Calculated properties

r2SCAN+U gives BaSrYWO6 (P2, No. 3) an other spins edge below the valence band top of 2.32 eV and an other spins edge above the conduction band bottom of 0.43 eV. DFT (r2SCAN) predicts that La2Au4InGe3 (P-4m2, No. 115) (remark: metallic, and in good metals electrons carry most of the heat) has a bulk over shear modulus of 2.87, a longitudinal sound speed of 3.61 km/s, a transverse sound speed of 1.76 km/s, a mean sound speed of 1.98 km/s, a Debye temperature of 211 K and a minimum lattice thermal conductivity of 0.51 W/(m K). r2SCAN+rVV10 gives BaCuTaS4 (P21/m, No. 11) a distance to the next valence band of 0.21 eV. DFT (r2SCAN) predicts that Cu2SbSe4 (P-42m, No. 111) has a quadrupole coupling size (Sb) of 18.5 MHz, a highest NQR line (Sb) of 5.55 MHz, a field gradient Vzz (Se) of 39.2 ×10²¹ V/m² and a field gradient's asymmetry (Se) of 0.25. DFT (r2SCAN) gives ZrPtAl2 (Cmcm, No. 63) a states at Fermi level with spin-orbit coupling of 0.32 per eV per atom and a cohesive energy with spin-orbit coupling of 5.46 eV/atom. DFT (r2SCAN) gives CaOs4Si2 (Cmmm) a resistivity times mean free path along worst axis of 153 ×10⁻¹⁶ Ω m². DFT (r2SCAN) gives VW4Mo (C2/m, No. 12) a shear modulus of 137 GPa, a Young's modulus of 355 GPa, a Poisson ratio of 0.30, a density of 15.9 g/cm³, a hydrostatic bulk modulus of 292 GPa and a universal anisotropy index of 0.13. r2SCAN+rVV10 gives K3Pm2DySe6 (C2/m) an electron effective mass of 0.53 electron masses. DFT (r2SCAN) predicts that Sr6Ag5Ga (Immm) has a mean Bader charge (Sr) of 1.29 e, a mean Bader charge (Ag) of -1.24 e and a mean Bader charge (Ga) of -1.51 e. DFT (r2SCAN) predicts that CaPtIn5 (P4/mmm, No. 123) has a volume of 23.7 Å³ per atom. DFT (r2SCAN) gives ZnC4O4·2H2O (C2/c) a hydrostatic bulk modulus of 24.5 GPa. r2SCAN+rVV10 predicts that Th6RuTe2 (P-62m) has a plasma frequency of 3.36 eV, a rms Fermi velocity of 3.55 ×10⁵ m/s, a resistivity times mean free path of 16.6 ×10⁻¹⁶ Ω m², a lowest plasma frequency of 2.74 eV, a highest plasma frequency of 4.34 eV and a resistivity times mean free path along best axis of 10.8 ×10⁻¹⁶ Ω m².